At the rMS-RPBEl level, AgSbSr₂ (space group R-3m) (remark: doubtful: the gap is so narrow that the bands may be inverted) shows a m_h* (harmonic average over directions) of 0.077 m0.
At the r2SCAN+D3(BJ) level, Bi4SeS3Te2 (space group Pm) shows a m_h* (harmonic average over directions) of 0.853 m0, a highest phonon frequency at q = 0 for the cell used in the calculation of 235.2 1/cm and an excess enthalpy over a mechanical mixture of R-3m Bi₂Se₂Te and R-3m Bi₂S₂Te of 0.505 meV per atom.
According to r2SCAN meta-GGA, Mg2CdZnSe4 (space group R3m) has a m_h* (harmonic average over directions) of 0.601 m0.
According to DFT (PBEsol), HgSeTe₄Zn₄ (space group Cm) has a m_h* (harmonic average over directions) of 0.391 m0.
At the GLLB-SC level, GeSiS4 (space group I-4) (remark: doubtful) shows a m_h* (harmonic average over directions) of 1.333 m0.
At the AM05 level, Ba₂BiBrCa₂Te₂ (space group I4/mmm) shows a m_h* (harmonic average over directions) of 0.288 m0.
At the DFT (PBEsol) level, Al₂GaN₄Sc (space group P2/m) shows a m_h* (harmonic average over directions) of 0.512 m0, an isotropic shear modulus μ (Hill approximation) of 164.6 GPa, a Hill Young's modulus E_H of 401.1 GPa, a ν_H of 0.218 and an isotropic aggregate V_P of 9.557 km/s.
According to OFR2, Cd₂HgSe₄Zn (space group Pmm2) has a m_h* (harmonic average over directions) of 0.130 m0.
At the vdW-DF2 level, LaS₂Tl (space group R3m) shows a m_h* (harmonic average over directions) of 0.563 m0.
At the r2SCAN+D4 level, FHOTh (space group R-3m) shows a m_h* (harmonic average over directions) of 1.225 m0.
At the r2SCAN meta-GGA level, Br₅I₃Pt₄ (space group P1) (remark: doubtful) shows a m_h* (harmonic average over directions) of 2.616 m0.
At the HSE06 hybrid DFT level, BrKO₂Se (space group P2₁/m) (remark: doubtful) shows a m_h* (harmonic average over directions) of 0.973 m0.
According to DFT (PBEsol), BrCl₅RbScZn (space group P1) (remark: doubtful) has a m_h* (harmonic average over directions) of 3.393 m0.
At the DFT (PBEsol) level, CsRbS₄Y₂ (space group P-6m2) shows a m_h* (harmonic average over directions) of 0.762 m0, an isotropic shear modulus μ (Hill approximation) of 27.62 GPa, a Hill Young's modulus E_H of 69.02 GPa, a c11 of 83.46 GPa and a c12 of 28.23 GPa.
According to r2SCAN meta-GGA, SrAl2S2Se2 (space group Cccm) has a m_h* (harmonic average over directions) of 0.785 m0.
According to r2SCAN meta-GGA, NiO₆ScSiY (space group R3) has a m_h* (harmonic average over directions) of 3.774 m0, a highest phonon frequency at q = 0 for the cell used in the calculation of 767.4 1/cm, a maximum atom-resolved spin moment of 1.673 μB and an excess enthalpy over a mechanical mixture of R-3 NiY₂SiO₆ and R-3 NiSc₂SiO₆ of 8.148 meV per atom.